Simulation summary

We ran r2SCAN+U, harmonic on Cu2O11Ta4 in C2/c, No. 15 and found that its minimum Γ-point optical phonon frequency using r2SCAN with a Hubbard U correction (imaginary modes negative) is 26 1/cm, its highest Γ-point phonon frequency without LO-TO splitting (r2SCAN+U) is 913 1/cm, its wavenumber of the softest cell-doubling mode from r²SCAN+U (negative when imaginary) is 31 1/cm, its wavenumber of the largest imaginary mode at the r²SCAN+U level (written as negative, 0 if absent) is 0 1/cm, its maximum phonon frequency (r2SCAN+U) is 913 1/cm and its average vibrational frequency from r2SCAN with a Hubbard U correction is 357 1/cm.
When As2S2Te in Pnn2, No. 34 is calculated with r²SCAN, the magnetic moment is 0.00 μB per atom.
We ran r²SCAN on the (102) surface of Ga2GeN4Zn in I-42m, No. 121 and found that its ionization energy is 5.56 eV.
When Ag3AuGa2In2Te8 in P-4, No. 81 is calculated with phonons at Γ and the response to a field (r2SCAN+rVV10), the total (electronic + ionic) dielectric constant passed to AMSET is 13.9 and the effective polar optical phonon energy ħω_po is 15 meV.